bare Cu(110), N atom (in NH2; bonded to 2 H, and to 2 Cu of the surface) of the adsorbed product of the step NH3 → NH2* + H* (NH3 dissociates at a bond to H), coverage 0.93 per nm²; r2SCAN+rVV10 (remark: the product may have lower forms); d_N-H 1.01 Å; interatomic distance of the N-Cu bond (adsorbate to substrate) 1.93 Å; height above the topmost non-hydrogen atom of the adsorbate-free surface 1.6 Å